{"formula": "In3AlGa2P3As3", "sg": "P31m", "xc": "HSE06", "remark": "doubtful: it includes the strain energy of another functional's geometry", "enthalpy of mixing ΔH_mix from the P3m1 end members InGaPAs and InAlPAs [meV/atom]": -0.200}